Calculated properties

Compound & Symmetry & System & Theory & Remark & Result \\
\hline
orthorhombic La1 Lu1 Pt2 & Amm2, no. 38 & - & HISS & - & electronic density of states near the Fermi level (within about 0.2 eV) 0.473 states/eV per atom; avg. Fermi velocity v$_F$ 5.745 10⁵ m/s \\
orthorhombic Ir5 Mo1 & Cmmm, no. 65 & pressurized to 4 GPa & r2SCAN+SOC & - & electronic density of states near the Fermi level (within about 0.2 eV) 0.680 states/eV per atom \\
rhombohedral Co4 Zn1 Zr3 & R$\bar{3}$m, no. 166 & - & r2SCAN+rVV10 & - & electronic density of states near the Fermi level (within about 0.2 eV) 0.402 states/eV per atom; spin polarisation in the vicinity of the Fermi level 38.70 %; largest local spin magnetic moment μ$_{spin}$ 1.217 μB \\
tetragonal Mo2 Si1 & I4/mcm, no. 140 & under +5.4% shear between [100] and [001] & mBEEF & - & electronic density of states near the Fermi level (within about 0.2 eV) 0.751 states/eV per atom; ΔE vs. the undeformed cell 19.20 meV/atom; shear stress component 7.925 GPa \\
trigonal Ag1 Au1 Pd1 Sn2 & P3m1, no. 156 & lattice parameters set to PdAuCuSn$_2$ values & hybrid DFT (HSE06) & - & electronic density of states near the Fermi level (within about 0.2 eV) 0.236 states/eV per atom \\
tetragonal Ba1 Cu2 Sb2 & P4/nmm, no. 129 & - & AM05 & - & electronic density of states near the Fermi level (within about 0.2 eV) 0.348 states/eV per atom \\
trigonal ordered GeSSe$_{0.5}$Te$_{0.5}$ & P3m1, no. 156 & - & rVV10 & - & electronic density of states near the Fermi level (within about 0.2 eV) 0.424 states/eV per atom; modulus of rigidity (Hill average) 11.87 GPa; Young's modulus (Voigt–Reuss–Hill average) 32.29 GPa; c$_{11}$ 87.89 GPa; c$_{12}$ 56.80 GPa; c$_{13}$ 15.68 GPa \\
AgPtCuAl & Pmmm & - & LDA (VWN) & - & electronic density of states near the Fermi level (within about 0.2 eV) 0.369 states/eV per atom; avg. Fermi velocity v$_F$ 7.104 10⁵ m/s \\
tetragonal Ca1 La1 S2 & P4/mmm, no. 123 & - & TM & - & electronic density of states near the Fermi level (within about 0.2 eV) 0.304 states/eV per atom; avg. Fermi velocity v$_F$ 7.523 10⁵ m/s \\
A15 Nb$_3$Si & Pm$\bar{3}$n, no. 223 & - & DFT-LDA & - & electronic density of states near the Fermi level (within about 0.2 eV) 1.282 states/eV per atom \\
tetragonal B1 La1 Ru2 Si2 & P4/mmm, no. 123 & lattice parameters set to LaRu$_2$Al$_2$B values & PBEsol+SOC & - & electronic density of states near the Fermi level (within about 0.2 eV) 0.488 states/eV per atom \\
tetragonal Ga1 Zn1 Zr2 & P4/mmm, no. 123 & - & optB88-vdW & - & electronic density of states near the Fermi level (within about 0.2 eV) 0.775 states/eV per atom; avg. Fermi velocity v$_F$ 3.490 10⁵ m/s \\
MnPt8 & I4/mmm & - & MS-PBEl & - & electronic density of states near the Fermi level (within about 0.2 eV) 1.067 states/eV per atom; spin polarisation in the vicinity of the Fermi level 20.16 %; largest local spin magnetic moment μ$_{spin}$ 3.958 μB \\
trigonal Cl6 Cs1 Mo1 Na1 & P312, no. 149 & - & AM05 & - & electronic density of states near the Fermi level (within about 0.2 eV) 0.827 states/eV per atom; spin polarisation in the vicinity of the Fermi level 100 %; largest local spin magnetic moment μ$_{spin}$ 1.308 μB \\
hexagonal Pt2 Te1 Y2 & P$\bar{6}$m2, no. 187 & lattice parameters set to Y$_2$Ni$_2$Te values & r2SCAN+rVV10 & - & electronic density of states near the Fermi level (within about 0.2 eV) 0.388 states/eV per atom \\
hexagonal C2 Ga1 Ni1 W4 & P$\bar{6}$m2, no. 187 & lattice parameters set to V$_4$NiGaC$_2$ values & MS1 & - & electronic density of states near the Fermi level (within about 0.2 eV) 0.735 states/eV per atom \\
monoclinic P2 V1 & C2/m, no. 12 & uniaxial strain ∥ [001]: +1.6%, transverse dimensions constant & r2SCAN+D3(BJ) & - & electronic density of states near the Fermi level (within about 0.2 eV) 0.148 states/eV per atom; ΔE vs. the undeformed cell 3.854 meV/atom; longitudinal stress in uniaxial tension (+) or compression (−) 5.615 GPa \\
trigonal Pt1 S3 Te1 Zr1 & P3m1, no. 156 & - & r2SCAN+rVV10 & - & electronic density of states near the Fermi level (within about 0.2 eV) 0.183 states/eV per atom \\
tetragonal Mo5 Nb2 Ta1 & I4/mmm, no. 139 & - & rev-vdW-DF2 & - & electronic density of states near the Fermi level (within about 0.2 eV) 0.538 states/eV per atom \\
InYAl & P63/mmc & - & LAK & - & electronic density of states near the Fermi level (within about 0.2 eV) 0.371 states/eV per atom \\
hexagonal B1 P1 & P6$_3$/mmc, no. 194 & - & DFT-LDA & - & electronic density of states near the Fermi level (within about 0.2 eV) 0.265 states/eV per atom; avg. Fermi velocity v$_F$ 10.44 10⁵ m/s; total energy per atom referenced to the zinc-blende (B3) structure 1164 meV/atom \\
tetragonal Ag1 Au2 Ba1 Zn1 & I$\bar{4}$m2, no. 119 & - & hybrid DFT (HSE06) & - & electronic density of states near the Fermi level (within about 0.2 eV) 0.385 states/eV per atom \\
HfFeIrGa & F-43m & - & DFT-LDA & - & electronic density of states near the Fermi level (within about 0.2 eV) 0.143 states/eV per atom; avg. Fermi velocity v$_F$ 2.624 10⁵ m/s \\
trigonal Al2 C2 Mo1 Nb3 & P3m1, no. 156 & - & DFT (PBEsol) & - & electronic density of states near the Fermi level (within about 0.2 eV) 0.383 states/eV per atom; modulus of rigidity (Hill average) 122.6 GPa; Young's modulus (Voigt–Reuss–Hill average) 301.9 GPa; c$_{11}$ 333.0 GPa; c$_{12}$ 88.38 GPa; c$_{13}$ 134.7 GPa \\
cubic Nb1 O1 Sc3 & Pm$\bar{3}$m, no. 221 & - & SCAN+rVV10 & - & electronic density of states near the Fermi level (within about 0.2 eV) 1.183 states/eV per atom \\
trigonal ordered Al$_{0.5}$Ga$_{1.5}$NAs & P3m1, no. 156 & pressurized to 4 GPa & PBEsol+D3(BJ)+SOC & - & electronic density of states near the Fermi level (within about 0.2 eV) 0.086 states/eV per atom \\
tetragonal Ag2 Mg1 Sc3 & P4/mmm, no. 123 & - & DFT-LDA & - & electronic density of states near the Fermi level (within about 0.2 eV) 1.062 states/eV per atom \\
rhombohedral Ge1 In2 O1 & R$\bar{3}$m, no. 166 & - & DFT (r2SCAN) & doubtful & electronic density of states near the Fermi level (within about 0.2 eV) 0.254 states/eV per atom \\
orthorhombic Ni1 S2 & Pnnm, no. 58 & lattice parameters set to NiSe$_2$ values & WC & - & electronic density of states near the Fermi level (within about 0.2 eV) 0.867 states/eV per atom \\
monoclinic As1 B4 N2 P1 & Pm, no. 6 & - & mTASK & - & electronic density of states near the Fermi level (within about 0.2 eV) 0.009 states/eV per atom \\
tetragonal Ge1 N1 Sc2 Ti1 & P4/mmm, no. 123 & - & hybrid DFT (HSE06) & doubtful: a missing or small moment may come from starting with too little spin, or none & electronic density of states near the Fermi level (within about 0.2 eV) 0.705 states/eV per atom \\
antiperovskite Ni$_3$ZnC & - & +1.6% biaxial strain parallel to (001) & DFT (PBEsol) & - & electronic density of states near the Fermi level (within about 0.2 eV) 0.947 states/eV per atom; ΔE vs. the undeformed cell 6.961 meV/atom; mean in-plane stress (negative in compression) 6.553 GPa \\